| compound | symmetry | system | method | remark | result | lab value |
|---|---|---|---|---|---|---|
| ZrTiO₄ | #51 | Nb_Ti, 25% Nb | DFT-PBEsol | - | a 3.927 angstrom; b-axis length 3.905 angstrom; c-axis lattice parameter 10.15 angstrom; average nearest-neighbor distance at the 6-coordinate dopant site 1.999 angstrom; ΔV_atom/V_atom 1.514 % | - |
| Pb₃SSeTe | #156 | Bi_Te, 1 in 4 | SCAN | doubtful: it includes the strain energy of another functional's geometry | energy of substitution 1.57 eV | - |
| (110)-oriented D03 TaW₃ surface | - | 4.5 Å film | DFT (LDA) | doubtful | average DOS within approximately ±0.2 eV of the Fermi level 0.903 states/eV per atom | - |
| Mg2Si | - | (111) film, about 15 Å thick | DFT-PBEsol | - | electron affinity 2.94 eV | - |
| Ni₄AuCuSn₂ | #166 | Al_Ni (next to 3 Au, 1 Cu, 6 Ni and 4 Sn), 1 in 16 | DFT-PBEsol | - | a 4.246 angstrom; c-axis lattice parameter 21.18 angstrom; average nearest-neighbor distance at the 14-coordinate dopant site 2.857 angstrom; ΔV_atom/V_atom 1.719 % | - |
| MgSn2GeO4 | Pm | - | PBEsol0 | - | calculated direct gap Eg,dir 3.547 eV | - |
| InGaPAs | R3m | - | SevenNet-l3i5+D3(BJ) (machine-learned potential) | - | volume 24.2 A^3/atom | - |
| Ru₂NbVO₈ | #71 | - | DFT (LDA) | doubtful: it includes the strain energy of another functional's geometry | formation enthalpy -2.11 eV per atom | - |
| PbBrI | #160 | two-dimensional (2D) nanosheet, 2 layers | vdW-DF-cx | doubtful | electron affinity 3.92 eV | - |
| (112̄0)-oriented Cs₂PtC₂ surface | #164 | 11.5 Å film | DFT-PBE | - | surface energy γ 0.23 J m⁻² | - |
| 1T-VTe₂ | #164 | two-dimensional (2D) nanosheet, 2 layers | DFT (LDA) | - | magnetic moment 0.00 Bohr magnetons per atom | - |
| GeGa₂Sb₂Te₇ | #156 | - | DFT (LDA) | - | average DOS within approximately ±0.4 eV of the Fermi level 0.347 states/eV per atom | - |
| AlIn₃Sb₄ | #215 | - | DFT-PBE | - | volume 34.8 A^3/atom | - |
| RbAgF₃ | #221 | neutral V_Rb, 35-atom cell | DFT-PBEsol | - | average DOS within approximately ±0.4 eV of the Fermi level 0.288 states/eV per atom | - |
| Sc2Ni2Sn | P4/mbm | (100) surface, 10.5 Å film | DFT (LDA) | - | surface energy γ 1.74 J m⁻² | - |
| BN | #42 | neutral V_B, 24-atom cell, N-rich | MACE-MPA-0 (machine-learned potential) | doubtful: it includes the strain energy of another functional's geometry | E_form 4.40 eV | - |
| Ga₂TeSe | #160 | two-dimensional (2D) nanosheet, 4 layers | r2SCAN+D3(BJ)-ATM | - | cleavage energy Ecl 0.23 J m⁻² | - |
| (001)-oriented rock-salt ZrC surface | - | 14.0 Å film | DFT (LDA) | - | average DOS within approximately ±0.2 eV of the Fermi level 0.164 states/eV per atom | - |
| (001)-oriented SrNiO₂ surface | #63 | 7.4 Å film | DFT-PBEsol | - | average nearest-neighbor distance ⟨dNN⟩ 2.001 angstrom; film thickness t from the outermost nuclear positions 5.654 angstrom; shortest interatomic distance d_min 1.807 angstrom | - |
| ZrMoS₄ | #160 | Ta_Zr, 1 in 4 | PET-OMat-S (machine-learned potential) | doubtful: it includes the strain energy of another functional's geometry | energy of substitution 0.62 eV | - |
| SnSSe | #186 | two-dimensional (2D) nanosheet, 1 layer | HSE06@PBE | doubtful | valence band maximum below the vacuum level 6.77 eV | - |
| (101̄0)-oriented Li₅Bi surface | #155 | 9.1 Å film | SevenNet-l3i5 (machine-learned potential) | - | surface energy γ 0.35 J m⁻² | - |
| molybdenite (MoS₂) | #194 | neutral V_Mo, 24-atom cell, Mo-rich | PBE+D3(BJ) | - | E_form 6.92 eV | - |
| Sn₂Ge₄Te₃Se₃ | #8 | - | SevenNet-l3i5 (machine-learned potential) | - | Hill shear modulus 12.21 GPa; Hill-averaged Young's modulus 32.33 GPa; highest Γ-point phonon frequency of the simulation cell 177.1 cm⁻¹; ΔH_mix relative to SnGe₂Te₃ (Cm) and SnGe₂Se₃ (Cm) 4.933 meV per atom; polycrystalline Poisson's ratio ν (Hill average) 0.324; aggregate compressional wave velocity VP 2.876 km s⁻¹ | - |
| YAl2 | Fd-3m | Si substituting for Al, 1 in 16 | DFT (LDA) | - | average DOS within approximately ±0.4 eV of the Fermi level 0.473 states/eV per atom | - |
| Hf3CN2 | P6322 | (10-10) surface, 9.4 Å film | DFT-r2SCAN | doubtful: it includes the strain energy of another functional's geometry | surface energy γ 3.27 J m⁻² | - |
| HfSSe | - | neutral Se vacancy (site 1 of 3) in a sheet, 27-atom cell, from the pure elements | PET-OMat-S (machine-learned potential) | - | E_form 2.89 eV | - |
| LaPtSb | F-43m | neutral Sb vacancy, 24-atom cell, from the pure elements | DFT-PBE | doubtful: it includes the strain energy of another functional's geometry | E_form 2.69 eV | - |
| As2Se3 | - | sheet | DFT (LDA) | - | valence band maximum below the vacuum level 5.35 eV | - |
| ZnTe | F-43m | - | DFT-r2SCAN | - | aggregate compressional wave velocity VP 3.859 km s⁻¹; transverse elastic wave velocity in the polycrystal 2.121 km s⁻¹; ΘD (elastic) 230.3 K | longitudinal speed of sound 3.8 km/s (298 K), Debye temperature 223 K |
| Hf2GeSiO8 | C2 | Nb substituting for Hf (site 2 of 2), 1 in 4 | DFT-PBE | doubtful: it relaxed to a cell whose proportions differ from the given one's by over 8% | total magnetic moment per cell 0.999 μB; maximum spin magnetic moment on a single atom 0.770 μB | - |
| alpha-WO₃ | #129 | neutral Hᵢ, 32-atom cell, W-rich | DFT-PBE | - | E_form 2.46 eV | - |